Simulation summary

Calculations on Br<sub>7</sub>Ta<sub>3</sub> in Cmce, No. 64 with r2SCAN+rVV10 yield a Ta 5d orbital occupancy per atom of 3.8, an occupied Ta 5d band center relative to the valence band maximum of -3.04 eV, a Br 4p orbital occupancy per atom of 5.3 and an occupied Br 4p band center relative to the valence band maximum of -3.97 eV. Calculations on LiGa(SO4)2 in C2/m with r2SCAN yield a Ga 4s orbital occupancy per atom of 0.5, an occupied Ga 4s band center relative to the valence band maximum of -8.49 eV, a Ga 4p orbital occupancy per atom of 0.9, an occupied Ga 4p band center relative to the valence band maximum of -6.75 eV, a S 3p orbital occupancy per atom of 1.2 and an occupied S 3p band center relative to the valence band maximum of -6.42 eV. Calculations on InLa<sub>2</sub>O<sub>6</sub>Tl in P2<sub>1</sub>/c, No. 14 with r2SCAN yield a La 4f orbital occupancy per atom of 0.2, an occupied La 4f band center relative to the valence band maximum of -1.50 eV, an In 5s orbital occupancy per atom of 0.5, an occupied In 5s band center relative to the valence band maximum of -4.73 eV, an In 5p orbital occupancy per atom of 0.7 and an occupied In 5p band center relative to the valence band maximum of -2.78 eV. With r2SCAN+rVV10, we obtain for C<sub>22</sub>H<sub>8</sub>F<sub>8</sub> in P-1, No. 2 a C 2p orbital occupancy per atom of 2.5, an occupied C 2p band center relative to the valence band maximum of -5.36 eV, a H 1s orbital occupancy per atom of 0.7, an occupied H 1s band center relative to the valence band maximum of -6.07 eV, a F 2p orbital occupancy per atom of 5.1 and an occupied F 2p band center relative to the valence band maximum of -6.90 eV. Calculations on Nb2Ni2Al in Cmmm with r2SCAN yield a Nb 4d orbital occupancy per atom of 4.4, a DOS-weighted average of E − E<sub>F</sub> over occupied Nb 4d states of -2.40 eV, a Ni 3d orbital occupancy per atom of 8.8, a DOS-weighted average of E − E<sub>F</sub> over occupied Ni 3d states of -2.22 eV, an Al 3p orbital occupancy per atom of 2.3 and a DOS-weighted average of E − E<sub>F</sub> over occupied Al 3p states of -3.22 eV. Calculations on Li<sub>2</sub>Sn in Cmcm, No. 63 with r2SCAN yield a Sn 5s orbital occupancy per atom of 1.5, a DOS-weighted average of E − E<sub>F</sub> over occupied Sn 5s states of -7.49 eV, a Sn 5p orbital occupancy per atom of 3.5 and a DOS-weighted average of E − E<sub>F</sub> over occupied Sn 5p states of -2.42 eV. With r2SCAN, we obtain for ordered Hg<sub>0.2</sub>Cd<sub>0.8</sub>F<sub>2</sub> in R-3m, No. 166 a Hg 5d orbital occupancy per atom of 9.9, an occupied Hg 5d band center relative to the valence band maximum of -3.23 eV, a Cd 4d orbital occupancy per atom of 10, an occupied Cd 4d band center relative to the valence band maximum of -4.83 eV, a F 2p orbital occupancy per atom of 5.8 and an occupied F 2p band center relative to the valence band maximum of -1.93 eV. With r2SCAN+rVV10, we obtain for Cl<sub>2</sub>Cs<sub>2</sub>I<sub>4</sub>Nb in I4/mmm, No. 139 a Cs 5p orbital occupancy per atom of 6.0, an occupied Cs 5p band center relative to the valence band maximum of -8.03 eV, a Nb 4d orbital occupancy per atom of 3.7, an I 5p orbital occupancy per atom of 5.4, an occupied I 5p band center relative to the valence band maximum of -2.08 eV and a Cl 3p orbital occupancy per atom of 5.4. With r2SCAN, we obtain for NiPdZr in C2/m, No. 12 a Zr 4d orbital occupancy per atom of 3.0, a DOS-weighted average of E − E<sub>F</sub> over occupied Zr 4d states of -2.47 eV, a Ni 3d orbital occupancy per atom of 8.8, a DOS-weighted average of E − E<sub>F</sub> over occupied Ni 3d states of -1.62 eV, a Pd 4d orbital occupancy per atom of 9.3 and a DOS-weighted average of E − E<sub>F</sub> over occupied Pd 4d states of -3.26 eV. With r2SCAN, we obtain for ordered Sc<sub>3</sub>GeSe<sub>0.5</sub>S<sub>1.5</sub> in C2/m, No. 12 a Se 4p orbital occupancy per atom of 4.7, a DOS-weighted average of E − E<sub>F</sub> over occupied Se 4p states of -4.83 eV, a S 3p orbital occupancy per atom of 4.8 and a DOS-weighted average of E − E<sub>F</sub> over occupied S 3p states of -5.19 eV. Calculations on BaMgS<sub>3</sub>Sr in Pnma, No. 62 with r2SCAN+rVV10 yield a Ba 5p orbital occupancy per atom of 6.0, an occupied Ba 5p band center relative to the valence band maximum of -11.75 eV, a S 3p orbital occupancy per atom of 5.5 and an occupied S 3p band center relative to the valence band maximum of -1.31 eV. With r2SCAN, we obtain for ordered ScMg<sub>1.5</sub>Zn<sub>1.5</sub> in R3m, No. 160 a Sc 3d orbital occupancy per atom of 2.5, a DOS-weighted average of E − E<sub>F</sub> over occupied Sc 3d states of -1.59 eV, a Zn 3d orbital occupancy per atom of 10 and a DOS-weighted average of E − E<sub>F</sub> over occupied Zn 3d states of -7.46 eV.